When Pb₄S₃Se (R-3m) is calculated with DFT (PBEsol), the average volume per atom is 26 Å^3/atom.
We ran PET-MAD-S 1.6+D3(BJ) (machine-learned potential) on GaAl₂P₃ (gallium aluminum phosphide) (Cc) ((010) plane strained biaxially by +1.2%) and found that its strain-induced change in total energy is 3.283 meV atom⁻¹ and its mean in-plane normal stress in the tension-positive convention is 2.096 GPa.
When ZnCdB₄H₁₆ (Cmm2) is calculated with DFT (PBEsol), the electron effective mass is 0.41 mₑ.
We ran HSEsol on a sheet of ZrSe2 (on the lattice of SnSe2) and found that its electron affinity (EA) is 5.0 eV.